DFT results

[Boltzmann equation in PET-MAD, on a structure that the potential relaxed and DFT didn't] InZn₃PSe₃ in No. 160, temperature: 300: share of the lattice thermal conductivity that is tunnelling between modes at 300 K by the Boltzmann equation in a learned potential = 0.68 %, share of the heat-carrying phonons' scattering that is by four-phonon collisions at 300 K by the Boltzmann equation in a learned potential = 15.8 %, free path beyond which half of the heat is carried at 300 K by the Boltzmann equation in a learned potential = 124.1 nm, lattice thermal conductivity along a at 300 K by the Boltzmann equation in a learned potential = 15.61 W/(m K), lattice thermal conductivity along b at 300 K by the Boltzmann equation in a learned potential = 15.61 W/(m K), lattice thermal conductivity along c at 300 K by the Boltzmann equation in a learned potential = 12.13 W/(m K)
[Boltzmann equation in PET-MAD, on a structure that the potential relaxed and DFT didn't] Mg₂PbO₄ in No. 91, temperature: 300: share of the lattice thermal conductivity that is tunnelling between modes at 300 K by the Boltzmann equation in a learned potential = 3.73 %, share of the heat-carrying phonons' scattering that is by four-phonon collisions at 300 K by the Boltzmann equation in a learned potential = 2.0 %, free path beyond which half of the heat is carried at 300 K by the Boltzmann equation in a learned potential = 154.5 nm, lattice thermal conductivity along a at 300 K by the Boltzmann equation in a learned potential = 9.93 W/(m K), lattice thermal conductivity along b at 300 K by the Boltzmann equation in a learned potential = 9.93 W/(m K), lattice thermal conductivity along c at 300 K by the Boltzmann equation in a learned potential = 11.77 W/(m K)
[Boltzmann equation in PET-MAD, on a structure that the potential relaxed and DFT didn't] ZnLaLiP₂ in No. 156, temperature: 300: share of the lattice thermal conductivity that is tunnelling between modes at 300 K by the Boltzmann equation in a learned potential = 1.88 %, share of the heat-carrying phonons' scattering that is by four-phonon collisions at 300 K by the Boltzmann equation in a learned potential = 9.2 %, free path beyond which half of the heat is carried at 300 K by the Boltzmann equation in a learned potential = 47.8 nm, lattice thermal conductivity along a at 300 K by the Boltzmann equation in a learned potential = 4.36 W/(m K), lattice thermal conductivity along b at 300 K by the Boltzmann equation in a learned potential = 4.36 W/(m K), lattice thermal conductivity along c at 300 K by the Boltzmann equation in a learned potential = 4.61 W/(m K)
[Boltzmann equation in PET-MAD, on a structure that the potential relaxed and DFT didn't] ordered Ga₀.₂₅Al₀.₇₅N in No. 115, temperature: 300, grain: 20: share of the lattice thermal conductivity that is tunnelling between modes at 300 K by the Boltzmann equation in a learned potential = 0.00 %, share of the heat-carrying phonons' scattering that is by four-phonon collisions at 300 K by the Boltzmann equation in a learned potential = 2.0 %, free path beyond which half of the heat is carried at 300 K by the Boltzmann equation in a learned potential = 164.9 nm, lattice thermal conductivity along a at 300 K by the Boltzmann equation in a learned potential = 144.72 W/(m K), lattice thermal conductivity along b at 300 K by the Boltzmann equation in a learned potential = 144.72 W/(m K), lattice thermal conductivity along c at 300 K by the Boltzmann equation in a learned potential = 77.44 W/(m K)